Computed values

At the HSE06 with r2SCAN's spin-orbit shift level, the 2D heterostructure SnSe<sub>2</sub>/MoSTe (remark: unreliable, as it has next to no gap) shows a calculated band gap of MoSTe of 1.49 eV and a calculated band gap of SnSe<sub>2</sub> of 1.45 eV.
According to HSE06 with r2SCAN's spin-orbit shift, the 2D heterostructure PbI<sub>2</sub>/PtSe<sub>2</sub> has a calculated band gap of PtSe<sub>2</sub> of 1.74 eV and a calculated band gap of PbI<sub>2</sub> of 2.54 eV.
At the HSE06 with r2SCAN's spin-orbit shift level, SiH on MgAl2S4 shows a calculated band gap of MgAl<sub>2</sub>S<sub>4</sub> of 3.02 eV and a calculated band gap of SiH of 2.91 eV.
At the HSE06 with r2SCAN's spin-orbit shift level, the 2D heterostructure PbI<sub>2</sub>/Sb<sub>2</sub>Te<sub>3</sub> shows a calculated band gap of Sb<sub>2</sub>Te<sub>3</sub> of 0.718 eV and a calculated band gap of PbI<sub>2</sub> of 2.54 eV.
According to HSE06 with r2SCAN's spin-orbit shift, the 2D heterostructure HfSeS/Mo<sub>0.25</sub>W<sub>0.75</sub>Te<sub>2</sub> (remark: unreliable, as it has next to no gap) has a calculated band gap of Mo<sub>0.25</sub>W<sub>0.75</sub>Te<sub>2</sub> of 1.22 eV and a calculated band gap of HfSeS of 1.41 eV.
At the HSE06 with r2SCAN's spin-orbit shift level, the 2D heterostructure HfS<sub>2</sub>/PtTeSe shows a calculated band gap of PtTeSe of 1.13 eV and a calculated band gap of HfS<sub>2</sub> of 2.01 eV.
According to HSE06 with r2SCAN's spin-orbit shift, ScOBr on SnS2 has a calculated band gap of SnS<sub>2</sub> of 2.46 eV and a calculated band gap of ScOBr of 4.83 eV.
According to HSE06 with r2SCAN's spin-orbit shift, the 2D heterostructure ZrNCl/ZrSe<sub>2</sub> has a calculated band gap of ZrSe<sub>2</sub> of 1.08 eV and a calculated band gap of ZrNCl of 2.88 eV.
According to HSE06 with r2SCAN's spin-orbit shift, MoSTe on BiTeCl (remark: unreliable, as it has next to no gap) has a calculated band gap of BiTeCl of 1.54 eV and a calculated band gap of MoSTe of 1.49 eV.
According to HSE06 with r2SCAN's spin-orbit shift, the 2D heterostructure HfS<sub>2</sub>/HfNI has a calculated band gap of HfNI of 1.37 eV and a calculated band gap of HfS<sub>2</sub> of 2.01 eV.
At the HSE06 with r2SCAN's spin-orbit shift level, GaGeTe on WTe2 shows a calculated band gap of WTe<sub>2</sub> of 1.14 eV and a calculated band gap of GaGeTe of 1.58 eV.
At the HSE06 with r2SCAN's spin-orbit shift level, the 2D heterostructure WS<sub>2</sub>/Mo<sub>0.5</sub>W<sub>0.5</sub>S<sub>2</sub> shows a calculated band gap of Mo<sub>0.5</sub>W<sub>0.5</sub>S<sub>2</sub> of 2.05 eV and a calculated band gap of WS<sub>2</sub> of 2.04 eV.
At the HSE06 with r2SCAN's spin-orbit shift level, the 2D heterostructure PtSeS/WTeS shows a calculated band gap of WTeS of 1.65 eV and a calculated band gap of PtSeS of 2.11 eV.
At the HSE06 with r2SCAN's spin-orbit shift level, ZrNI on SnSe2 shows a calculated band gap of SnSe<sub>2</sub> of 1.45 eV and a calculated band gap of ZrNI of 1.17 eV.
According to HSE06 with r2SCAN's spin-orbit shift, the 2D heterostructure MgI<sub>2</sub>/WTe<sub>2</sub> has a calculated band gap of WTe<sub>2</sub> of 1.14 eV and a calculated band gap of MgI<sub>2</sub> of 4.25 eV.
According to HSE06 with r2SCAN's spin-orbit shift, the 2D heterostructure PtS<sub>2</sub>/PdSe<sub>2</sub> has a calculated band gap of PdSe<sub>2</sub> of 2.25 eV and a calculated band gap of PtS<sub>2</sub> of 2.62 eV.
At the HSE06 with r2SCAN's spin-orbit shift level, the 2D heterostructure CH/WSi<sub>2</sub>N<sub>4</sub> shows a calculated band gap of WSi<sub>2</sub>N<sub>4</sub> of 2.73 eV and a calculated band gap of CH of 4.32 eV.
At the HSE06 with r2SCAN's spin-orbit shift level, the 2D heterostructure ZrSSe/PdSe<sub>2</sub> shows a calculated band gap of PdSe<sub>2</sub> of 2.25 eV and a calculated band gap of ZrSSe of 1.38 eV.
At the HSE06 with r2SCAN's spin-orbit shift level, the 2D heterostructure InOCl/ZrSeS shows a calculated band gap of ZrSeS of 1.38 eV and a calculated band gap of InOCl of 4.25 eV.
At the HSE06 with r2SCAN's spin-orbit shift level, the 2D heterostructure PdS<sub>2</sub>/SnSe shows a calculated band gap of SnSe of 1.51 eV and a calculated band gap of PdS<sub>2</sub> of 2.21 eV.
According to HSE06 with r2SCAN's spin-orbit shift, BiOCl on SnSe (remark: unreliable, as it has next to no gap) has a calculated band gap of SnSe of 1.51 eV and a calculated band gap of BiOCl of 3.51 eV.
At the HSE06 with r2SCAN's spin-orbit shift level, the 2D heterostructure CdCl<sub>2</sub>/MoO<sub>3</sub> shows a calculated band gap of MoO<sub>3</sub> of 3.04 eV and a calculated band gap of CdCl<sub>2</sub> of 5.39 eV.
According to HSE06 with r2SCAN's spin-orbit shift, the 2D heterostructure Mo<sub>0.75</sub>W<sub>0.25</sub>S<sub>2</sub>/PtSTe has a calculated band gap of PtSTe of 1.23 eV and a calculated band gap of Mo<sub>0.75</sub>W<sub>0.25</sub>S<sub>2</sub> of 2.06 eV.
At the HSE06 with r2SCAN's spin-orbit shift level, the 2D heterostructure MgCl<sub>2</sub>/MoSTe shows a calculated band gap of MoSTe of 1.49 eV and a calculated band gap of MgCl<sub>2</sub> of 7.44 eV.
According to HSE06 with r2SCAN's spin-orbit shift, the 2D heterostructure PtS<sub>2</sub>/In2Se3-oct has a calculated band gap of In<sub>2</sub>Se<sub>3</sub>-oct of 1.50 eV and a calculated band gap of PtS<sub>2</sub> of 2.62 eV.
According to HSE06 with r2SCAN's spin-orbit shift, the 2D heterostructure Mg(OH)<sub>2</sub>/ZrNI has a calculated band gap of ZrNI of 1.17 eV and a calculated band gap of Mg(OH)<sub>2</sub> of 4.69 eV.
According to HSE06 with r2SCAN's spin-orbit shift, MoSSe on WSi2N4 has a calculated band gap of WSi<sub>2</sub>N<sub>4</sub> of 2.73 eV and a calculated band gap of MoSSe of 1.94 eV.
According to HSE06 with r2SCAN's spin-orbit shift, the 2D heterostructure GeS/PdS<sub>2</sub> has a calculated band gap of PdS<sub>2</sub> of 2.21 eV and a calculated band gap of GeS of 2.38 eV.
At the HSE06 with r2SCAN's spin-orbit shift level, the 2D heterostructure LaOI/ZrSSe shows a calculated band gap of ZrSSe of 1.38 eV and a calculated band gap of LaOI of 4.50 eV.
At the HSE06 with r2SCAN's spin-orbit shift level, YOI on In2Se3-tet shows a calculated band gap of In<sub>2</sub>Se<sub>3</sub>-tet of 1.50 eV and a calculated band gap of YOI of 4.44 eV.
At the HSE06 with r2SCAN's spin-orbit shift level, the 2D heterostructure SiH/MoSi<sub>2</sub>N<sub>4</sub> shows a calculated band gap of MoSi<sub>2</sub>N<sub>4</sub> of 2.40 eV and a calculated band gap of SiH of 2.91 eV.
According to HSE06 with r2SCAN's spin-orbit shift, the 2D heterostructure PbBi<sub>2</sub>Te<sub>4</sub>/BiOI has a calculated band gap of BiOI of 2.01 eV.